First-principles data

| Compound | System | Theory | Remark | ⁶⁷Zn C_Q [MHz] |
|---|---|---|---|---|
| amorphous In-Ga-Zn oxide (In:Ga:Zn = 5:1:3) | Zn atom (bonded to 4 O; 3.73 Å from the defect) at interstitial H (charge -1; as H on metal; nearest metals In at 1.8 Å, In at 2.3 Å, In at 2.4 Å, Zn at 2.7 Å and In at 3.4 Å) | HSE06 on r²SCAN geometries | such values missed their lab check; a learned potential made the glass; usually not the lowest form at this charge; includes a lasting rearrangement of the glass | 18.6 |
| amorphous In-Zn-O with In:Zn = 1:5 | Zn atom (bonded to 4 O; 3.08 Å from the defect) at an O vacancy holding two H (charge 0; as two H on metals; the missing O was bonded to 3 In; nearest metals In at 2.0 Å, In at 2.3 Å, In at 2.8 Å, Zn at 3.5 Å and Zn at 3.6 Å) | HSE06 on r²SCAN geometries | such values missed their lab check; a learned potential made the glass | 28.3 |